{"formula": "Be2SnSiP4", "sg": "#82", "xc": "r²SCAN + SOC", "Seebeck coefficient at zero doping and 600 K with 1/τ(E) ∝ DOS(E) [uV/K]": -442, "Seebeck coefficient at zero doping and 900 K with 1/τ(E) ∝ DOS(E) [uV/K]": -286}
{"formula": "ZnH4C4O4 (zinc succinate)", "sg": "#15", "case": "electron carriers", "xc": "r²SCAN + SOC", "maximum PF/τ at 300 K [×10¹⁰ W/(m K² s)]": 13, "maximum PF/τ at 600 K [×10¹⁰ W/(m K² s)]": 22, "maximum PF/τ at 900 K [×10¹⁰ W/(m K² s)]": 26}
{"formula": "uranium vanadium oxide UVO5", "sg": "#57", "case": "T/K = 600", "xc": "r²SCAN+U", "κ_lat [W/m·K]": 3.4, "k_L (no isotope scattering) [W/m·K]": 3.4, "lattice thermal conductivity κ_L for 100 nm grains [W/m·K]": 3.0, "lattice thermal diffusivity [mm²/s]": 1.2, "volumetric heat capacity at constant volume [MJ/(m³ K)]": 2.90, "heat-capacity-weighted anharmonic phonon linewidth as a percentage of frequency": 5.9}
{"formula": "Ba3Sc2O6", "sg": "I4/mmm", "xc": "r2SCAN", "total (electronic + ionic) dielectric constant": 18.5}